{"formula": "In3Li5O4", "sg": "C2/m, no. 12", "xc": "MACE-MPA-0 (machine-learned potential)", "remark": "doubtful: it relaxed to a cell whose proportions differ from the given one's by over 8%; without LO-TO splitting", "top optical phonon [cm-1]": 945}